Simulation summary

When the reaction O-[C4H12NSi]* + MoCl5 → O-MoCl4* + [C4H12NSi]Cl at a full inhibitor layer of bis(dimethylamino)dimethylsilane (bound by SiMe2(NMe2)2 + H* → SiC4H12N* + C2H7N; 1.4 per nm²) on OH-covered Cu₂O(100) (5.6 bridging OH per nm²), a model for native Cu oxide (1.43 nm² surface unit cell, gas-phase pressure of 10 Pa) is calculated with transition-state theory on HSE06-D3(BJ)//r2SCAN+rVV10 (remark: not checked against measurements; its electronic state is in doubt; with estimated vibrations), the log10 of the rate constant of the reaction from the adsorbed state in s⁻¹ (400 °C) is -4.2.
When the reaction O-[C3H9Si]* + Hf(NMe2)4 → O-Hf(NMe2)3* + [C3H9Si]NMe2 (Hf(NMe2)4 = tetrakis(dimethylamido)hafnium) at a full inhibitor layer of (dimethylamino)trimethylsilane (bound by SiMe3(NMe2) + H* → SiC3H9* + C2H7N; 2.7 per nm²) on amorphous Al₂O₃ film surface with an areal OH density of 7.2/nm² (1.11 nm² surface unit cell, gas-phase pressure of 10 Pa) is calculated with transition-state theory on optB88-vdW//r2SCAN+rVV10 (remark: not checked against measurements; from a constrained structure, not a true saddle; one patch of a glass that a learned potential made; the slab has a lower form; the true top may be higher; with estimated vibrations), the log10 of the rate constant of the reaction from the adsorbed state in s⁻¹ (250 °C) is -12.5.
When the reaction O-[C4H12NSi]* + Ru(dmpd)2 → O-Ru(dmpd)* + [C4H12NSi]dmpd (Ru(dmpd)2 = bis(2,4-dimethylpentadienyl)ruthenium) at a full inhibitor layer of bis(dimethylamino)dimethylsilane (bound by SiMe2(NMe2)2 + H* → SiC4H12N* + C2H7N; 0.7 per nm²) on methylated amorphous SiO2 (a model of SiOCH), with 2.8 Si-CH3 and 1.4 OH per nm² (1.45 nm² cell, gas at 10 Pa) is calculated with transition-state theory on HSE06-D3(BJ)//r2SCAN+rVV10 (remark: not checked against measurements; from a constrained structure, not a true saddle; one patch of a glass that a learned potential made; the slab may have a lower form; with estimated vibrations), the log10 of the rate constant of the reaction from the adsorbed state in s⁻¹ (250 °C) is -34.9.
When the reaction PhSH → S* + C6H5* + H* (in which further bonds part too; PhSH = benzenethiol) on bare Mo(110) (1.12 nm² cell, gas at 10 Pa) is calculated with transition-state theory on optB88-vdW//r2SCAN+rVV10 (remark: r2SCAN+rVV10 missed its lab check on sticking probabilities; with estimated vibrations), the log10 of the rate constant of the reaction from the adsorbed state in s⁻¹ (250 °C) is 8.6.
We ran transition-state theory on optB88-vdW//r2SCAN+rVV10 on the reaction N-[C4H8O]* + HfCp(NMe2)3 → N-Hf(C5H5)(NMe2)2* + [C4H8O]NMe2* (HfCp(NMe2)3 = (cyclopentadienyl)tris(dimethylamido)hafnium) at a full inhibitor layer of butanal (bound by butanal → C4H8O*; 0.9 per nm²) on amorphous Si₃N₄ surface with 4.3 NH₂ nm⁻² and 4.3 NH nm⁻² (1.16 nm² surface unit cell, gas-phase pressure of 10 Pa) (remark: not checked against measurements; a structure isn't fully relaxed; from a constrained structure, not a true saddle; its edge-sharing tetrahedra may be unusually reactive; one patch of a glass that a learned potential made; the slab has a lower form; with estimated vibrations) and found that its log10 of the rate constant of the reaction from the adsorbed state in s⁻¹ (250 °C) is -41.5.
We ran transition-state theory on optB88-vdW//r2SCAN+rVV10 on the reaction [C2H3O2]* + Hf(NEtMe)4 → NEtMe* + [C2H3O2]Hf(NEtMe)3* (Hf(NEtMe)4 = tetrakis(ethylmethylamido)hafnium) at a full inhibitor layer of acetic acid (bound by AcOH → C2H3O2* + ½ H2; 6.7 per nm²), less one molecule per cell, on clean Cu(111) (1.48 nm² surface unit cell, gas-phase pressure of 10 Pa) (remark: not checked against measurements; an unconfirmed saddle; with estimated vibrations) and found that its log10 of the rate constant of the reaction from the adsorbed state in s⁻¹ (250 °C) is -2.5.
We ran transition-state theory on rev-vdW-DF2//r2SCAN+rVV10 on the reaction O-[C3H9Si]* + MoCl5 → O-MoCl4* + [C3H9Si]Cl at a full inhibitor layer of (dimethylamino)trimethylsilane (bound by SiMe3(NMe2) + H* → SiC3H9* + C2H7N; 2.5 per nm²), less one molecule per cell, on amorphous HfO₂ film surface with an areal OH density of 6.7/nm² (1.19 nm² surface unit cell, gas-phase pressure of 10 Pa) (remark: not checked against measurements; one patch of a glass that a learned potential made; other bonds change too; with estimated vibrations) and found that its log10 of the rate constant of the reaction from the adsorbed state in s⁻¹ (400 °C) is -3.4.
When the reaction [C6H15O3Si]* + HfCp(NMe2)3 → NMe2* + [C6H15O3Si]Hf(C5H5)(NMe2)2* (HfCp(NMe2)3 = (cyclopentadienyl)tris(dimethylamido)hafnium) at a full inhibitor layer of trimethoxy(propyl)silane (bound by Si(nPr)(OMe)3 → SiC6H15O3* + ½ H2; 1.9 per nm²) on clean Ru(0001) (1.57 nm² surface unit cell, gas-phase pressure of 10 Pa) is calculated with transition-state theory on optB88-vdW//r2SCAN+rVV10 (remark: not checked against measurements; an unconfirmed saddle; with estimated vibrations), the log10 of the rate constant of the reaction from the adsorbed state in s⁻¹ (250 °C) is -15.6.
When the reaction SiH3(NiPr2) → SiH2(NiPr2)* + H* (SiH3(NiPr2) = (diisopropylamino)silane) at a full inhibitor layer of aniline (bound by aniline → C6H6N* + ½ H2; 2.0 per nm²) on clean W(110) (1.48 nm² surface unit cell, gas-phase pressure of 10 Pa) is calculated with transition-state theory on optB88-vdW//r2SCAN+rVV10 (remark: not checked against measurements; with estimated vibrations), the log10 of the rate constant of the reaction from the adsorbed state in s⁻¹ (250 °C) is 12.7.
We ran transition-state theory on rev-vdW-DF2//r2SCAN+rVV10 on the reaction HfCl4 → HfCl3* + Cl* at a full inhibitor layer of acetic acid (bound by AcOH → C2H3O2* + ½ H2; 6.8 per nm²) on clean Co(0001) (1.47 nm² surface unit cell, gas-phase pressure of 10 Pa) (remark: not checked against measurements; from a constrained structure, not a true saddle; the inhibitors move aside, over an unknown barrier; the top may be a constrained point on the way into the layer; with estimated vibrations) and found that its log10 of the rate constant of the reaction from the adsorbed state in s⁻¹ (250 °C) is 11.6.
When the reaction Hf(NMe2)4 → Hf(NMe2)3* + NMe2* (Hf(NMe2)4 = tetrakis(dimethylamido)hafnium) at a full inhibitor layer of (dimethylamino)trimethylsilane (bound by SiMe3(NMe2) + H* → SiC3H9* + C2H7N; 2.7 per nm²) on amorphous MoO₃, OH coverage 4.1 nm⁻² (native MoOx model) (1.46 nm² surface unit cell, gas-phase pressure of 10 Pa) is calculated with transition-state theory on HSE06-D3(BJ)//r2SCAN+rVV10 (remark: not checked against measurements; a surface atom is drawn up, over an unknown barrier; from a constrained structure, not a true saddle; one patch of a glass that a learned potential made; with estimated vibrations), the log10 of the rate constant of the reaction from the adsorbed state in s⁻¹ (250 °C) is -0.6.
When the reaction [C6H6N]* + Ru(tmm)(CO)3 → [C6H6N]Ru(tmm)(CO)2* + CO (Ru(tmm)(CO)3 = tricarbonyl(trimethylenemethane)ruthenium) at a full inhibitor layer of aniline (bound by aniline → C6H6N* + H*; 4.5 per nm²) on bare C54-TiSi2(001) (1.57 nm² cell, gas at 10 Pa) is calculated with transition-state theory on rev-vdW-DF2//r2SCAN+rVV10 (remark: not checked against measurements; from a constrained structure, not a true saddle; the slab has a lower form; with estimated vibrations), the log10 of the rate constant of the reaction from the adsorbed state in s⁻¹ (250 °C) is -51.0.
When the reaction aniline → NHPh* + H* (by N-H scission) on disordered RuO2 layer on Ru(0001), with 3.8 OH per nm² (a model of ruthenium's native oxide) (1.57 nm² cell, gas at 10 Pa) is calculated with transition-state theory on optB88-vdW//r2SCAN+rVV10 (remark: r2SCAN+rVV10 missed its lab check on sticking probabilities; its electronic state is in doubt; one patch of a glass that a learned potential made; with estimated vibrations), the log10 of the rate constant of the reaction from the adsorbed state in s⁻¹ (250 °C) is 2.0.
When the reaction Hf(NMe2)4 → Hf(NMe2)3* + NMe2* (Hf(NMe2)4 = tetrakis(dimethylamido)hafnium) at a full inhibitor layer of aniline (bound by aniline → C6H6N* + ½ H2; 4.3 per nm²), less one molecule per cell, on bare NiAl(110) surface (0.92 nm² surface unit cell, gas-phase pressure of 10 Pa) is calculated with transition-state theory on optB88-vdW//r2SCAN+rVV10 (remark: not checked against measurements; a structure isn't fully relaxed; a surface atom is drawn up, over an unknown barrier; crowded by its periodic images; from a constrained structure, not a true saddle; with estimated vibrations), the log10 of the rate constant of the reaction from the adsorbed state in s⁻¹ (250 °C) is -16.8.
We ran transition-state theory on rev-vdW-DF2//r2SCAN+rVV10 on the reaction Mo(PhEt)2 → Mo(PhEt)* + PhEt (Mo(PhEt)2 = bis(ethylbenzene)molybdenum) on amorphous Ta₂O₅ film surface with an areal OH density of 4.7/nm² (1.27 nm² surface unit cell, gas-phase pressure of 10 Pa) (remark: this method missed its lab check on sticking probabilities; a lower path may exist; crowded by its periodic images; from a constrained structure, not a true saddle; one patch of a glass that a learned potential made; the slab has a lower form; with estimated vibrations) and found that its log10 of the rate constant of the reaction from the adsorbed state in s⁻¹ (250 °C) is -10.4.
We ran transition-state theory on optB88-vdW//r2SCAN+rVV10 on the reaction [C5H4N]* + RuCp2 → C5H5* + [C5H4N]Ru(C5H5)* (RuCp2 = bis(cyclopentadienyl)ruthenium) at a full inhibitor layer of pyridine (bound by pyridine → C5H4N* + ½ H2; 4.5 per nm²) on bare TiN(100) (1.78 nm² cell, gas at 10 Pa) (remark: not checked against measurements; from a constrained structure, not a true saddle; with estimated vibrations) and found that its log10 of the rate constant of the reaction from the adsorbed state in s⁻¹ (250 °C) is -45.7.
When the reaction HfCl4 → HfCl3* + Cl* on hydroxylated m-ZrO₂(-111) slab carrying 4.5 bridging OH per nm² (1.33 nm² surface unit cell, gas-phase pressure of 10 Pa) is calculated with transition-state theory on rev-vdW-DF2//r2SCAN+rVV10 (remark: this method missed its lab check on sticking probabilities; an unconfirmed saddle; includes a rearrangement of the surface; the saddle may be that of another motion; with estimated vibrations), the log10 of the rate constant of the reaction from the adsorbed state in s⁻¹ (250 °C) is 0.4.
We ran transition-state theory on rev-vdW-DF2//r2SCAN+rVV10 on the reaction MoCl5 → MoCl4* + Cl* at a full inhibitor layer of butanethiol (bound by BuSH + OH* → C4H9S* + H2O; 2.7 per nm²) on amorphous TiO₂ film surface with an areal OH density of 4.1/nm² (1.46 nm² surface unit cell, gas-phase pressure of 10 Pa) (remark: not checked against measurements; from a constrained structure, not a true saddle; one patch of a glass that a learned potential made; with estimated vibrations) and found that its log10 of the rate constant of the reaction from the adsorbed state in s⁻¹ (400 °C) is 5.0.
When the reaction Mo(NtBu)2(NMe2)2 → Mo(NtBu)2(NMe2)* + NMe2* (Mo(NtBu)2(NMe2)2 = bis(tert-butylimido)bis(dimethylamido)molybdenum) on amorphous WO3 with 4.1 OH per nm² (a model of tungsten's native oxide) (1.46 nm² cell, gas at 10 Pa) is calculated with transition-state theory on optB88-vdW//r2SCAN+rVV10 (remark: r2SCAN+rVV10 missed its lab check on sticking probabilities; a lower path may exist; one patch of a glass that a learned potential made; with estimated vibrations), the log10 of the rate constant of the reaction from the adsorbed state in s⁻¹ (250 °C) is 8.6.